Simulation summary

Formula & Space group & System & Theory & Remark & Result \\
\hline
trigonal AgCu8 & No. 162 & uniaxial [1-100] strain of +1%, laterally clamped & PET-OMat-S (machine-learned potential) & - & strain energy 0.762 meV atom⁻¹; uniaxial stress (tension positive) 1.928 GPa \\
Ni2AgCu5 & C2/m & +2% biaxial strain in the (010) plane, other dimensions held & DFT-PBEsol & doubtful & strain energy 10.68 meV atom⁻¹ \\
triclinic C4H4GaI3N2 & No. 2 & ε_biax = -1.6% in the (001) plane & r²SCAN+D3(BJ) & - & strain energy 0.523 meV atom⁻¹; half-trace of the in-plane stress tensor (compression negative) -0.284 GPa \\
rhombohedral Ga2B2P3Sb & No. 160 & ε_biax = +4.5% in the (0001) plane & DFT-PBEsol & - & strain energy 45.48 meV atom⁻¹; half-trace of the in-plane stress tensor (compression negative) 8.642 GPa \\
cubic Ba2LaCoO6 & No. 225 & biaxially strained by +2% in the (001) plane, cell otherwise fixed & DFT-r2SCAN & doubtful & strain energy 11.03 meV atom⁻¹ \\
monoclinic Cs2PbZn2S4 & No. 12 & ε_biax = -0.8% in the (001) plane & PET-OMat-S (machine-learned potential) & - & strain energy 0.695 meV atom⁻¹; half-trace of the in-plane stress tensor (compression negative) -0.479 GPa \\
tetragonal Ta7Mo & No. 123 & biaxially strained by +2% in the (001) plane, cell otherwise fixed & optPBE-vdW & doubtful & strain energy 18.53 meV atom⁻¹ \\
Zr4N3 & R3m & +1.6% biaxial strain in the (0001) plane, other dimensions held & MACE-MPA-0 (machine-learned potential) & - & strain energy 9.321 meV atom⁻¹; half-trace of the in-plane stress tensor (compression negative) 6.439 GPa \\
tetragonal In3Ga2Sb5 & No. 119 & +1.5% [110]/[001] shear strain & SevenNet-l3i5 (machine-learned potential) & - & strain energy 0.399 meV atom⁻¹; shearing stress 0.252 GPa \\
CdZn4S2Se3 & Imm2 & -2% biaxial strain in the (100) plane & Stillinger-Weber (force field) & - & strain energy 7.082 meV atom⁻¹; half-trace of the in-plane stress tensor (compression negative) -2.550 GPa \\
rhombohedral ScSiSe3 & No. 148 & ε_biax = +3% in the (0001) plane & rev-vdW-DF2 & - & strain energy 14.69 meV atom⁻¹; half-trace of the in-plane stress tensor (compression negative) 3.194 GPa \\
orthorhombic Ba5SrTi4O14 & No. 38 & +1% strain applied along the [001] axis & DFT-PBEsol & - & strain energy 0.655 meV atom⁻¹; uniaxial stress (tension positive) 1.596 GPa \\